First-principles data

When a 2D slab of 3R-WS$_{2}$ (1 layer) is calculated with PBE+D3(BJ), the electron affinity is 3.7 eV.